TlBaI3 (Pnma, #62), temperature: 250 by Boltzmann equation in PET-MAD, on a structure that the potential relaxed and DFT didn't → isotropic average of the lattice thermal conductivity κl at 250 K from MLP-based BTE calculations 0.27 W m⁻¹ K⁻¹, maximum directional lattice thermal conductivity κ_lat at T = 250 K (BTE with MLIP force constants) 0.28 W m⁻¹ K⁻¹, lowest directional lattice thermal conductivity at 250 K from the Boltzmann transport equation with a machine-learning interatomic potential 0.25 W m⁻¹ K⁻¹, ratio of largest to smallest principal lattice thermal conductivity at 250 K from the phonon Boltzmann equation with a machine-learnt potential 1.10, orientation-averaged phonon thermal conductivity at 250 K excluding phonon-isotope scattering (BTE with MLIP force constants) 0.27 W m⁻¹ K⁻¹, mean relative phonon linewidth at 250 K (BTE, machine-learning potential) 7.7 %